Calculations on AlH3 adsorbed on Al/Cu-terminated θ-CuAl2(101) with RPBE//rev-vdW-DF2 (remark: the same calculation in rev-vdW-DF2 missed its lab check on binding energies) yield a harmonic free energy of adsorption at 10 Pa (200 °C) of 0.04 eV, a harmonic free energy of adsorption at 10 Pa (300 °C) of 0.29 eV and a harmonic free energy of adsorption at 10 Pa (400 °C) of 0.53 eV.
Calculations on atomic Cl adsorbate/RuAl(110) (mixed Al/Ru termination) with r2SCAN+rVV10//rev-vdW-DF2 (remark: the same calculation in rev-vdW-DF2 missed its lab check on binding energies; the slab's lower magnetic state isn't used) yield a harmonic free energy of adsorption at 10 Pa (200 °C) of -2.81 eV, a harmonic free energy of adsorption at 10 Pa (300 °C) of -2.61 eV and a harmonic free energy of adsorption at 10 Pa (400 °C) of -2.40 eV.
Calculations on CH2NH/Ni2Al3(10-11) (Al-terminated) with r2SCAN+rVV10//rev-vdW-DF2 (remark: the same calculation in rev-vdW-DF2 missed its lab check on binding energies) yield a harmonic free energy of adsorption at 10 Pa (200 °C) of -1.46 eV, a harmonic free energy of adsorption at 10 Pa (300 °C) of -1.18 eV and a harmonic free energy of adsorption at 10 Pa (400 °C) of -0.91 eV.
With optB88-vdW//rev-vdW-DF2, we obtain for ZrCp2Cl2 adsorbed on Al-terminated D023-ZrAl3(110) (remark: the same calculation in rev-vdW-DF2 missed its lab check on binding energies) a harmonic free energy of adsorption at 10 Pa (200 °C) of 0.25 eV, a harmonic free energy of adsorption at 10 Pa (300 °C) of 0.52 eV and a harmonic free energy of adsorption at 10 Pa (400 °C) of 0.78 eV.
With rev-vdW-DF2, we obtain for Mo(C6H6)2/Mo5Si3(110) (Si-terminated) (remark: this method missed its lab check on binding energies) a harmonic free energy of adsorption at 10 Pa (200 °C) of 0.20 eV, a harmonic free energy of adsorption at 10 Pa (300 °C) of 0.45 eV and a harmonic free energy of adsorption at 10 Pa (400 °C) of 0.69 eV.